When SrZrO3 (R3m) is calculated with DFT (PBE), the computed E_g^dir is 3.873 eV.